Computed values

| Formula | Case | Method | Remark | Common logarithm of the zero-point-corrected back-reaction rate in s⁻¹ at 125 °C | Common logarithm of the zero-point-corrected back-reaction rate in s⁻¹ at 400 °C |
|---|---|---|---|---|---|
| regular Si–Si linkage near the (001) Si/SiO2 interface (model #3) | 1.6 Å into the Si from interface 1, total charge 0, reaction: Si-Si + H2S → Si-SH + H-Si | r2SCAN + transition-state theory with a kT/h prefactor | one path at one site in one model; an end point may not be fully relaxed; more than one step, with one saddle converged; the products have a lower arrangement; not checked against measurements | 0.7 | 5.9 |